DFT results

compound & symmetry & method & result \\
\hline
Mg1 O6 Pb1 Zr2 & Pmm2 & HSE06@PBE & calculated bandgap 4.0 eV \\
Ti4Cr2CN & P-3m1 & TPSS & net spin moment 0.5 μ_B/atom \\